Simulation summary

LDA+U predicts that Na4Li4HfTiO8 (space group P-1, #2) has a calculated smallest direct gap of 3.167 eV.

hybrid DFT (HSE06) gives Na3Ba3Sb2Bi (space group P-62m, #189) a calculated smallest direct gap of 1.256 eV and a hole mass (harmonic mean over directions) of 0.268 m_e.